First-principles data

PtIn2/SiGe(001) Schottky contact by r2SCAN meta-GGA → interface energy 0.71 J m-2
Sb3Pt/a-HfO2 interface by r2SCAN with HSE06 band edges (remark: a learned potential made the glass; doubtful) → Schottky barrier to the valence band 3.069 eV